First-principles data

According to r2SCAN+rVV10, AuIn5Se8 in F-43m (remark: without LO-TO splitting) has a maximum zone-center phonon frequency (no LO-TO splitting) of 233 cm^-1.

At the DFT-r2SCAN level, intermetallic Nb2Co2GaBi in #122 (remark: without LO-TO splitting) shows a maximum zone-center phonon frequency (no LO-TO splitting) of 288 cm^-1.

At the r2SCAN+rVV10 level, Ca2BrClF2 in #99 (remark: without LO-TO splitting) shows a maximum zone-center phonon frequency (no LO-TO splitting) of 355 cm^-1.

At the DFT-r2SCAN level, Hf5BN4 in #87 (remark: without LO-TO splitting) shows a maximum zone-center phonon frequency (no LO-TO splitting) of 683 cm^-1.

At the DFT-r2SCAN level, Ba2Cu2CoO2S2 in I4/mmm (remark: without LO-TO splitting) shows a maximum zone-center phonon frequency (no LO-TO splitting) of 470 cm^-1.

At the DFT-r2SCAN level, defect pyrochlore sodium antimonate (remark: without LO-TO splitting) shows a maximum zone-center phonon frequency (no LO-TO splitting) of 822 cm^-1.

According to DFT-r2SCAN, barium zirconium vanadium oxide (BaZrV2O8) in #164 (remark: without LO-TO splitting) has a maximum zone-center phonon frequency (no LO-TO splitting) of 980 cm^-1.

According to DFT-r2SCAN, Sr5(PO4)3Cl in P63/m (remark: without LO-TO splitting) has a maximum zone-center phonon frequency (no LO-TO splitting) of 1102 cm^-1.

At the DFT-r2SCAN level, aluminum tungsten oxide (Al2WO6) in #136 (remark: without LO-TO splitting) shows a maximum zone-center phonon frequency (no LO-TO splitting) of 905 cm^-1.

According to DFT-r2SCAN, CsC2N5 in #15 (remark: without LO-TO splitting) has a maximum zone-center phonon frequency (no LO-TO splitting) of 2296 cm^-1.

At the r2SCAN+rVV10 level, Sn2O(C4O4)·H2O in #12 (remark: without LO-TO splitting) shows a maximum zone-center phonon frequency (no LO-TO splitting) of 3147 cm^-1.

According to DFT-r2SCAN, Bi10Mo3O24 in C2 (remark: without LO-TO splitting) has a maximum zone-center phonon frequency (no LO-TO splitting) of 906 cm^-1.

According to DFT-r2SCAN, Ca3Ge2P4 in P21/c (remark: without LO-TO splitting) has a maximum zone-center phonon frequency (no LO-TO splitting) of 371 cm^-1.

According to r2SCAN+rVV10, AgBi2O3F in #11 (remark: without LO-TO splitting) has a maximum zone-center phonon frequency (no LO-TO splitting) of 564 cm^-1.

According to r2SCAN+U, barium nickel iron oxide (BaNi3FeO8) in #12 (remark: without LO-TO splitting) has a maximum zone-center phonon frequency (no LO-TO splitting) of 636 cm^-1.

According to DFT-r2SCAN, copper zinc palladium oxide (CuZnPdO4) in #74 (remark: without LO-TO splitting) has a maximum zone-center phonon frequency (no LO-TO splitting) of 626 cm^-1.

At the DFT-r2SCAN level, copper scandium sulfide (CuScS2) in #62 (remark: without LO-TO splitting) shows a maximum zone-center phonon frequency (no LO-TO splitting) of 396 cm^-1.

According to r2SCAN+U, yttrium cobalt oxide (YCo3O6) in #12 (remark: without LO-TO splitting) has a maximum zone-center phonon frequency (no LO-TO splitting) of 666 cm^-1.

At the r2SCAN+rVV10 level, Ta(NH3)3F5 in #14 (remark: without LO-TO splitting) shows a maximum zone-center phonon frequency (no LO-TO splitting) of 3531 cm^-1.

At the DFT-r2SCAN level, CrSiAsO in #26 (remark: without LO-TO splitting) shows a maximum zone-center phonon frequency (no LO-TO splitting) of 884 cm^-1.

At the DFT-r2SCAN level, titanium manganese iridium silicide (TiMnIrSi) in #216 (remark: without LO-TO splitting) shows a maximum zone-center phonon frequency (no LO-TO splitting) of 314 cm^-1.

According to r2SCAN+U, copper chromium fluoride (Cu3CrF8) in #5 (remark: has imaginary modes; without LO-TO splitting) has a maximum zone-center phonon frequency (no LO-TO splitting) of 562 cm^-1.

According to DFT-r2SCAN, CuGa2AsSe2 in #36 (remark: without LO-TO splitting) has a maximum zone-center phonon frequency (no LO-TO splitting) of 280 cm^-1.

At the DFT-r2SCAN level, barium aluminum sulfide (BaAl4S7) in #31 (remark: without LO-TO splitting) shows a maximum zone-center phonon frequency (no LO-TO splitting) of 554 cm^-1.